HSE06 gives C substituting for N (site 5 of 6) in ScIn4GaN6 (Cm) (1 in 18) a computed widest gap near the Fermi level of 1.477 eV, a computed gap between filled and empty levels of 1.477 eV, a net spin moment of the cell of 1 μB and a largest spin moment on one atom of 0.545 μB. r²SCAN gives LaRhSiN (P4/nmm) a density of states within about 0.4 eV of the Fermi level of 0.333 states/eV per atom. M06-2X gives a Mo$_\text{Ag}$ center in AgBC$_4$N$_4$ (P-43m) (1 in 4) a computed widest gap near the Fermi level of 2.864 eV, a net spin moment of the cell of 1 μB and a largest spin moment on one atom of 0.256 μB. r²SCAN+SOC predicts that a Pb$_\text{Mg}$ center (site 2 of 6) in Mg$_4$YCu (Cmmm) (1 in 32) has a density of states within about 0.4 eV of the Fermi level of 0.488 states/eV per atom. PBEsol+DMFT predicts that a neutral Mn$_\text{i}$ center in Mn$_4$FeGe$_3$ (P-31m) (32-atom cell) has a largest lasting moment of a d shell in the paramagnet of 3.115 μB and a largest instantaneous moment of a d shell of 3.363 μB. r²SCAN+D3(BJ) predicts that a neutral F vacancy in NaSrRhF6 (P312) (27-atom cell) has a net spin moment of the cell of 1 μB and a largest spin moment on one atom of 0.666 μB. GFN1-xTB (tight binding) predicts that a neutral v$_\text{C}$ center in Ge$_3$Si$_2$C (P3m1) (24-atom cell) has a density of states within about 0.4 eV of the Fermi level of 0.231 states/eV per atom. HSE06 predicts that Ag2BiSbF8 (I4/mmm) has a computed band gap of 3.52 eV. r²SCAN gives Y substituting for Sr in Sr2ScPd7P3 (I-4m2) (1 in 4) a density of states within about 0.4 eV of the Fermi level of 0.355 states/eV per atom. PBEsol gives In$_3$AsS$_2$ (Immm) a formation energy of -0.39 eV/atom. r²SCAN+rVV10 predicts that a Cd$_\text{Co}$ center in Co$_3$Si (P6$_3$/mmc) (1 in 18) has a density of states within about 0.4 eV of the Fermi level of 1.081 states/eV per atom. r²SCAN gives a neutral H$_\text{i}$ center in Pd$_3$Sn (I4/mmm) (32-atom cell, Pd-rich) a formation energy of 0.49 eV.